First-principles data

## SiClOH(a) → SiOH(a) + Cl(a) on the Si-terminated (112) face of the tetragonal polymorph of MoSi2
harmonic transition-state theory on optB88-vdW//rev-vdW-DF2 results
remark: the same calculation in rev-vdW-DF2 missed its lab check on barriers
log10 of the forward rate constant in s⁻¹ (200 °C): 9.2
log10 of the forward rate constant in s⁻¹ (300 °C): 9.9
log10 of the forward rate constant in s⁻¹ (400 °C): 10.4

## elementary step *AlCl + *H → *Al + *HCl over Mo(110)
harmonic transition-state theory on r²SCAN+rVV10//rev-vdW-DF2 results
remark: the same calculation in rev-vdW-DF2 missed its lab check on barriers; a lower path, on which other bonds change too, may exist; a much lower path may exist
log10 of the forward rate constant in s⁻¹ (200 °C, per site at unit coverages): -21.6
log10 of the forward rate constant in s⁻¹ (300 °C, per site at unit coverages): -15.2
log10 of the forward rate constant in s⁻¹ (400 °C, per site at unit coverages): -10.7
log10 of the backward rate constant in s⁻¹ (300 °C, per site at unit coverages): 4.4